DFT results

Q: What does LAK on r²SCAN geometries give for an O atom (bonded to 1 In, 1 Ga and 1 Zn; 3.09 Å from the defect) at an O vacancy (charge 0; the missing O was bonded to 1 In, 1 Ga and 2 Zn; nearest metals Ga at 1.7 Å, Zn at 1.7 Å, Zn at 1.9 Å, In at 2.8 Å and Ga at 3.5 Å) in amorphous In-Ga-Zn-O (In:Ga:Zn = 1:3:6) (remark: such values missed their lab check; a learned potential made the glass; the sign means little, as η is near 1)?
A: The C_Q (e²qQ/h) of ¹⁷O is 3.93 MHz.

Q: What does r²SCAN give for an O vacancy with one H inside, in amorphous InGaO (cation ratio In:Ga = 3:1) (defect charge -1, H bridging two In at 1.85 and 1.97 Å, H to nearest O 2.83 Å) (remark: a learned potential made the glass; this method's wavenumbers just missed their lab check)?
A: The top harmonic frequency among the H vibrations is 1505 cm^-1 and the H Bader charge is -0.47 e.

Q: What does r²SCAN give for an O atom (bonded to 1 Ga and 2 Zn; 2.95 Å from the defect) at an O vacancy holding one H (charge -1; as H on metal; the missing O was bonded to 2 In, 1 Ga and 1 Zn; nearest metals In at 2.1 Å, Zn at 2.1 Å, Ga at 2.1 Å, In at 2.2 Å and Zn at 3.3 Å) in amorphous In-Ga-Zn-O (In:Ga:Zn = 2:1:3) (remark: not checked against measurements; a learned potential made the glass; metals trap two of the electrons, and in HSE06 such forms are almost never as stable as charge +1; includes a lasting rearrangement of the glass; without the cell's charged background, about 0.2 eV higher per unit of positive charge; with the core hole its sign may differ)?
A: The initial-state O 1s binding energy relative to the average for oxygen in the defect-free film is 0.10 eV and the initial-state contribution to the O 1s binding energy shift, referenced to the same atom with no defect present is -0.08 eV.

Q: What does r²SCAN+rVV10 give for aluminum replacing hafnium paired with a vacancy of oxygen at the 180-degree domain wall on (100) in polar orthorhombic (Pca21) Hf0.5Zr0.5O2 (with the tetragonal pattern reversed and the polar layers in register, cations ordered in planes that alternate along c, charge +1, defect at (0, 0, 0) and (-0.25, -0.25, -0.25) of the non-polar parent's cell, 3-fold O site, one defect per 51 Å² of wall, wall moving with oxygen crossing the cation plane) (remark: not checked against measurements)?
A: The domain-wall motion barrier without the defect, for the same wall area is 0.112 eV.

Q: What does HISS give for trivalent Si center back-bonded to two N atoms and one O atom near the Si(001)/Si4O5N2 interface (4.1 Å into the amorphous Si4O5N2 from interface 1, total charge 0, reaction: Si-F + H2O → Si-OH + HF) (remark: one path at one site in one model; an end point may not be fully relaxed; not checked against measurements)?
A: The Ea,fwd is 1.82 eV.

Q: What does LAK ΔSCF on r²SCAN geometries give for an O atom (bonded to 1 W at 1.97 Å and 2 Hf at 2.02 to 2.07 Å; 2.0 Å into the monoclinic HfO2(010) from the electrode's outer plane) in a stack of monoclinic HfO2(010) between W(110) electrodes (remark: atoms' shifts narrowly missed their lab check; one small model of the interface; the shift's zero is unsure by a few tenths of an eV)?
A: The O 1s binding energy shift relative to the average in monoclinic HfO2(010) at 3 to 5.5 Å from the metal is -0.50 eV.

Task: estimate the LC-ωPBE-D3(BJ)/SMD//B3LYP-D4 result for the HF-assisted hydrolysis of the Si–Si bond in the silicon cluster model Si(SiH3)F2-SiH3 in aqueous solution (microsolvated by 3 extra waters, 1 mol/L etchant, associative route) (remark: this method missed its lab check; the change with temperature is unreliable).
Answer: log10 of the pseudo-first-order Eyring rate constant per bond in s⁻¹ at 80 °C and 1 mol/L etchant -5.0

Task: estimate the r²SCAN+rVV10//rev-vdW-DF2 result for Ta(NH3)I2 adsorbed on N-terminated ε-TaN(10-11) (remark: the same calculation in rev-vdW-DF2 missed its lab check; some starts fell apart, so it may be short-lived).
Answer: reaction energy to form it from solid tantalum and gaseous HI, NH3 and H2 -5.72 eV

Q: What does optB88-vdW//r²SCAN+rVV10 give for the reaction O-H* + Mo(MeCp)(CO)2(NO) → O-Mo(CO)2(NO)* + MeCpH (Mo(MeCp)(CO)2(NO) = dicarbonyl(methylcyclopentadienyl)(nitrosyl)molybdenum) at a full inhibitor layer of (dimethylamino)trimethylsilane (bound by SiMe3(NMe2) + H* → SiC3H9* + C2H7N; 2.7 per nm²) on a-Al2O3 (7.2 OH/nm²) (1.11 nm² surface unit cell) (remark: not checked against measurements; from a constrained structure, not a true saddle; one patch of a glass that a learned potential made; the slab has a lower form)?
A: The ΔE‡ relative to the separated reactants is 1.52 eV, the activation energy Ea referenced to the adsorbed state is 2.46 eV and the transition-state energy difference between the inhibited and uninhibited surfaces (inhibited − uninhibited, each at its best site) is 1.52 eV.

Task: estimate the r²SCAN result for one N atom replacing one O atom in amorphous In-Ga-Zn oxide (In:Ga:Zn atomic ratio 3:1:2) (on the oxygen site formerly bound to gallium at 1.85 Å, zinc at 2.02 and 2.05 Å and indium at 2.11 Å) (remark: a learned potential made the glass; not checked against measurements, and a related check on crystals missed; one site in one model).
Answer: O-vacancy filling reaction energy vs. ½N2 (q_empty = 0, q_filled = -1, EF at CBM, favorable below zero) 1.01 eV and O-vacancy filling reaction energy vs. ½N2 (q_empty = +2, q_filled = -1, EF at CBM, favorable below zero) 1.80 eV

Task: estimate the PBEsol ΔSCF on r²SCAN+rVV10 geometries result for a Hf atom (in C6H16HfN2; bonded to 2 N, and to 2 O of the surface) of the adsorbed product of the step O-H* + O-Hf(NEtMe)3* → (O)2Hf(NEtMe)2* + HNEtMe (earlier: Hf(NEtMe)4 binds at O-H and loses NEtMe as HNEtMe) on α-cristobalite SiO2(101) with 4.9 single silanols per nm² (coverage 0.61 per nm²) (remark: its lab check passed, but had no case like this; its calibration, in a metal, may not carry over; the product may have lower forms; less sure for a transition metal in a compound).
Answer: Hf 4f7/2 core-level binding energy (CLBE, from the surface's pre-adsorption vacuum level, aligned to one measured peak) 21.46 eV

Task: estimate the ωB97M-V//r²SCAN+rVV10 result for the ligand transfer F* + SiCl4 → Cl* + SiFCl3, which hands Cl to a top Ga atom (originally bonded to 3 F and 2 O; already with 2 Cl in place of as many F) on fluorinated β-Ga2O3(010) with 11.6 F/nm² (surface unit cell of 1.37 nm²) (remark: r2SCAN+rVV10 missed its lab check on barriers; other bonds change too; the surface is metastable, as it has a lower form).
Answer: reverse activation barrier relative to the adsorbed products 2.35 eV

Task: estimate the scalar-relativistic r²SCAN result for the isolated neutral Te–I diatomic system (lowest-energy state found, ratio of the interatomic potential to the unscreened nuclear repulsion) (remark: not checked against measurements).
Answer: screening function at an interatomic distance of 1.4 Å 0.00240, screening function at an interatomic distance of 1.5 Å 0.00177, screening function at an interatomic distance of 1.6 Å 0.00128, screening function at an interatomic distance of 1.8 Å 0.000607, screening function at an interatomic distance of 2 Å 0.000217 and screening function at an interatomic distance of 2.2 Å 3.26e-06

Task: estimate the RPBE//r²SCAN+rVV10 result for the reaction NMe2* → NMe* + CH3* (ligand's decomposition on a metal; following HNMe2 → NMe2* + H) on unpassivated Mo(110) surface (surface cell area 1.12 nm²).
Answer: activation barrier 1.40 eV and reverse barrier 2.65 eV

Task: estimate the HSE06 result for V_O near the a-Al2O3/a-InGaZnO4 interface (2.5 Å from interface 2 in a-InGaZnO4, coordinated by 1 Ga, 2 In and 1 Zn) (remark: one site in one model; the glass itself may hold the carrier; a nearby site is lower; a lower state of another sort isn't counted; not converged with the cell's size; a lower structure may be missing; this method missed its lab check).
Answer: defect level (+2/0) above EV of a-InGaZnO4 2.23 eV, trap level (+2/0) below EC of a-InGaZnO4 0.39 eV, defect level (+2/0) above EV of a-Al2O3 2.13 eV and trap level (+2/0) below EC of a-Al2O3 3.31 eV

Q: What does binary-encounter-Bethe (BEB) theory on Hartree-Fock orbitals with an ωB97M-V threshold give for gaseous HfCp2Cl (name: chlorobis(cyclopentadienyl)hafnium) (remark: not checked against measurements; Hartree-Fock's electronic state may differ from DFT's)?
A: The maximum total electron ionization cross section σ_max is 29.0 Å² and the energy of the electron-impact ionisation cross-section maximum is 71 eV.

Task: estimate the ωB97M-V/C-PCM//B3LYP-D4 with no outer waters and a literature proton hydration energy result for the aqueous equilibrium [Ga(C2HO4)(H2O)5]²⁺ ⇌ [Ga(C2O4)(H2O)4]⁺ + H2O + H⁺ (ligand, in any protonation state: oxalate) (remark: the same calculation in ωB97M-V/SMD missed its lab check).
Answer: acid dissociation constant (pKa) at 25 °C -11.4

Task: estimate the ωB97M-V//ωB97X-D3(BJ) result for the gas-phase abstraction SnCl4 + SiH3 → SnCl3 + SiH3Cl (remark: this method missed its lab check on activation energies).
Answer: ΔH‡(298 K) relative to separated reactants on the doublet surface 3.9 kJ mol⁻¹

Task: estimate the r²SCAN ΔSCF result for a pair made of Mg-site B and a H interstitial in B1 MgO (charge 0, atom: O with 5 Mg at 1.95 to 2.07 Å, 2.1 Å from the defect) (remark: such values missed their lab check).
Answer: ΔEB(O 1s) relative to the perfect crystal -0.94 eV, O 1s BE shift due to initial-state effects, relative to the perfect lattice -1.00 eV and screening contribution to the O 1s binding-energy shift with respect to the pristine crystal 0.06 eV

Q: What does ωB97M-V without VV10//ωB97X-D3(BJ) give for gaseous Ga(iPr) (name: isopropylgallium)?
A: The total dipole moment is 0.56 D.

Q: What does HISS give for H_i defect in amorphous In-Ga-Zn oxide, cation ratio In:Ga:Zn = 2:2:1 (number of atoms: 168, sample index: 4, Fermi level: CBM, reference: ½H2) (remark: a learned potential made the glass; not checked against measurements)?
A: The formation energy of the energetically most favourable site, charge +1 is -0.30 eV and the most-stable-site formation energy (charge -1, only hydridic H counted at -1) is 0.13 eV.

Q: What does scalar-relativistic ωB97M-V give for the isolated neutral Ca–Rh diatomic system (zero of energy at infinitely separated atoms, lowest electronic state obtained) (remark: not checked against measurements)?
A: The V(r = 0.6 Å) is 905.0 eV, the V(r = 0.7 Å) is 529.4 eV, the V(r = 0.8 Å) is 305.3 eV, the V(r = 0.9 Å) is 180.2 eV, the V(r = 1 Å) is 109.2 eV and the V(r = 1.1 Å) is 67.03 eV.

Task: estimate the HSE06 result for polar orthorhombic (Pca21) ZrO2 with Gd on 3.12% of the cation sites and Nb on 3.12% of the cation sites (stress-free, one quasi-random Zr30GdNbO64 cell, single domain, axis 1 the long one and 3 along the polarization as counted from fluorite) (remark: not checked against measurements).
Answer: stiffness coefficient C44 87 GPa, stiffness coefficient C55 79 GPa and stiffness coefficient C66 118 GPa

Task: estimate the HSE06 on r²SCAN geometries result for SnO2 (P42/mnm) with a substitutional bismuth concentration of 1.7×10²¹ cm⁻³ (6.25% of the tin positions) (regularly spaced neutral dopants, constrained to the pristine r2SCAN cell, no SO coupling) (remark: not checked against measurements).
Answer: calculated mean in-gap impurity-band position ⟨EIB⟩ − E_VBM (majority spin) 1.86 eV, calculated E_bottom(in-gap impurity band, majority spin) − EV 1.36 eV, calculated majority-spin in-gap impurity band maximum above the valence band edge 1.96 eV, in-gap impurity band filling (majority spin) 100 %, Bi-projected weight of the in-gap impurity band (majority spin) 33 % and contribution of the atoms neighboring Bi to the majority-spin in-gap impurity band 48 %

Task: estimate the HSE06 result for an N atom (bonded to 4 Ga at 1.90 to 2.01 Å; 5.2 Å from the defect's centre; 0.7 Å into the GaN from the interface at the N face (000-1) of GaN) at an N vacancy (charge -1; 5.9 Å into the GaN from the interface at the N face (000-1) of GaN) in a stack of SiO2 on the polar faces of GaN (remark: one small model of the interface).
Answer: ground-state IAO charge of N -0.88 e

Q: What does r²SCAN+rVV10 give for pyridine adsorbed on bare β-Si3N4(0001) (undissociated, 0.67 molecules/nm²) (remark: the surface is metastable, as it has a lower form)?
A: The substrate deformation energy E_def,sub is 2.21 eV, the E_def(adsorbate) is 8.06 eV, the adsorbate-surface interaction energy E_int at the adsorbed geometry is -15.17 eV and the dispersion component of the adsorption energy from the nonlocal correlation functional is -0.55 eV.

Q: What does PBEsol on HSE06 geometries give for a C dangling bond (backed by three Si) (charge -1; 0.7 Å into the 4H-SiC from the interface; nearest its centre are C at 0.0 Å, Si at 1.8 Å and Si at 1.8 Å) in a stack of nitrided SiO2 on 4H-SiC(11-20) (remark: atoms' shifts narrowly missed their lab check; one small model of the interface)?
A: The initial-state O 1s binding energy shift due to the defect, for a single atom 3.5 Å from the defect centre is -0.55 eV.

Q: What does harmonic transition-state theory on RPBE//rev-vdW-DF2 give for surface decomposition of SiBr2Cl* to SiBr2* + Cl* on the Si termination of NbSi2(10-12)?
A: The log10 k_fwd (s⁻¹) at 200 °C is 9.5, the log10 k_fwd (s⁻¹) at 300 °C is 10.0, the log10 k_fwd (s⁻¹) at 400 °C is 10.3 and the log10 of the reverse rate constant in s⁻¹ at 300 °C, per site at unit coverages is 7.9.

Task: estimate the scalar-relativistic Hartree-Fock result for the isolated neutral Ca–Sr diatomic system (zero of energy at infinitely separated atoms, lowest electronic state obtained) (remark: not checked against measurements).
Answer: V(r = 2 Å) 8.078 eV, V(r = 2.2 Å) 5.292 eV, V(r = 2.4 Å) 3.672 eV, V(r = 2.6 Å) 2.611 eV, V(r = 2.8 Å) 1.779 eV and V(r = 3 Å) 1.189 eV

Task: estimate the r²SCAN+rVV10 result for acetic acid adsorbed on bare Ti(0001) (coverage 0.84 per nm², intact) (remark: the slab's magnetism is unchecked; the slab's magnetism is probably much exaggerated; at best metastable, as a reacted form is lower in r2SCAN+rVV10; some Bader basins are ill defined).
Answer: total Bader charge summed over the adsorbate atoms, net of nuclear charge -1.34 e

Q: What does PBEsol ΔSCF on r²SCAN+rVV10 geometries give for an N atom (in C6H18HfN3; bonded to 2 C and Hf; one of 2 alike) of the adsorbed product of the step O-H* + Hf(NMe2)4 → O-Hf(NMe2)3* + HNMe2 on hydroxylated m-HfO2(001) at a bridging OH coverage of 7.6 nm⁻² (areal coverage of 0.95 per square nanometer) (remark: not checked against measurements; the product may have lower forms)?
A: The core-level shift (CLS) of N 1s referenced to the N atom with 2 C and one Hf as nearest neighbors in an isolated Hf(NMe2)4 molecule is -0.54 eV.

Task: estimate the PBE0-D3(BJ)//ωB97X-D3(BJ) result for the gas-phase dissociative electron attachment e⁻ + AsH2(OiPr) → AsH(OiPr) + H⁻ (remark: not checked against measurements).
Answer: thermochemical threshold at 0 K 2.24 eV